{"formula": "monoclinic ordered In0.6Ga0.4As0.8P0.2", "sg": "Cm, #8", "xc": "DFT (PBEsol)", "bulk elastic modulus [GPa]": 62}
{"formula": "tetragonal Fe3Zn", "sg": "P4/mmm, #123", "xc": "HSE06 hybrid DFT", "calculated band-gap energy [eV]": 0.00}
{"formula": "monoclinic BiSeI", "sg": "C2/m, #12", "xc": "r2SCAN+D3(BJ)", "directionally averaged hole effective mass (harmonic mean) [m_0]": 0.769}
{"formula": "rhombohedral ordered Na0.5Li0.5SnF3", "sg": "R3, #146", "xc": "MS0", "CBM effective mass [m_0]": 0.64}